* Hf₄CN₃ (#221): DFT (PBE) (remark: doubtful: it includes the strain energy of another functional's geometry) alloy formation enthalpy from the Fm3̄m parent compounds HfN and HfC -41.58 meV/atom
* Hf₄C₃N (#221): PET-OMat-S (machine-learned potential) alloy formation enthalpy from the Fm3̄m parent compounds HfN and HfC -61.38 meV/atom